crystal & space group & case & functional & result \\
\hline
Ba₄Zn₆TlGaSn₈ & I4̄2m, No. 121 & - & PET-OMat-S (machine-learned potential) & formation energy -0.40 eV/atom \\
TlNiGaF₆ (112̄0) & P312, No. 149 & thickness t = 10.4 Å & HSE06 hybrid DFT & surface energy 0.41 J/m2 \\